CsTaSe5 [C2221], no spin; r²SCAN+rVV10; volume 31.4 Å³/atom
Cs2RbHgF5 [Ima2]; HSE06; calculated band gap 3.67 eV